DFT results

We ran r²SCAN on Zn substituting for Si in Co3NiSi8 (Pm-3m) (1 in 16) and found that its substitution energy is 1.1 eV.

We ran r²SCAN on a Te atom occupying a P lattice site in ordered In0.5Al0.5P0.5As0.5 (Pmm2) (1 in every 8 substituted) and found that its substitution energy is 1.4 eV.

When Pt substituting for Cu in CoCuAl3 (P3m1) (1 in 6) is calculated with GGA-PBEsol, the substitution energy is -1.6 eV.

We ran r²SCAN on a Sn atom occupying an Al lattice site (site 1 of 4) in Ti2NbAl9 intermetallic (C2/m) (1 in every 18 substituted) and found that its substitution energy is 0.8 eV.